Calculated properties

Al₂Cu [P-3m1]; PBE; N(E) within ~0.4 eV of EF: 0.265 states/eV per atom
Nb₂CAs MAX phase [P6₃/mmc], nitrogen on the carbon site (N_C), 1/8 substitution; PBEsol; N(E) within ~0.4 eV of EF: 0.368 states/eV per atom
VN [P6₃/mmc], oxygen on the nitrogen site (O_N), x_O = 12.5%; PBEsol; N(E) within ~0.4 eV of EF: 0.362 states/eV per atom
hcp Zn [P6₃/mmc]; revPBE+D3(BJ); N(E) within ~0.4 eV of EF: 0.207 states/eV per atom
WMo₃N₄ [P-6m2], neutral nitrogen vacancy defect (Vac_N) (next to 6 Mo), 32 atoms per supercell; rev-vdW-DF2; N(E) within ~0.4 eV of EF: 0.427 states/eV per atom
φ-AgIn2 [I4/mcm], neutral In-on-Ag antisite, 24-atom cell; PBE; N(E) within ~0.4 eV of EF: 0.390 states/eV per atom
HfTi2N3 [I4/mmm]; revPBE; N(E) within ~0.4 eV of EF: 0.383 states/eV per atom
TiPdAlAs [Pmn2₁], zinc on the palladium site (Zn_Pd), x_Zn = 25%; SCAN; N(E) within ~0.4 eV of EF: 0.632 states/eV per atom
Mo3CrN4 [P-3m1]; r2SCAN (remark: doubtful); N(E) within ~0.4 eV of EF: 0.474 states/eV per atom
CoCuAl2 [Cmmm]; AM05 (remark: doubtful); N(E) within ~0.4 eV of EF: 0.614 states/eV per atom
NbSiC₂ [P6₃mc]; PBE; N(E) within ~0.4 eV of EF: 0.409 states/eV per atom
Ru₂Fe₄CoNi₅ [I4mm]; PBE; N(E) within ~0.4 eV of EF: 0.939 states/eV per atom; degree of spin polarisation around EF: -20.46 %; maximum site-projected spin moment: 2.782 μ_B
Lu2AlGaB8 [Amm2]; r2SCAN; N(E) within ~0.4 eV of EF: 0.121 states/eV per atom
VO₂(R), tantalum on the vanadium site (Ta_V), 1/8 substitution; r2SCAN; N(E) within ~0.4 eV of EF: 0.384 states/eV per atom; degree of spin polarisation around EF: 99.69 %; cell spin magnetic moment: 8 μ_B; maximum site-projected spin moment: 1.308 μ_B
Co₂NiSi₆ [C2/m], tin on the silicon site (Sn_Si) (next to 4 Co), 1/24 substitution; r2SCAN; N(E) within ~0.4 eV of EF: 0.220 states/eV per atom
Zr₂CN [Pm]; LDA; N(E) within ~0.4 eV of EF: 0.360 states/eV per atom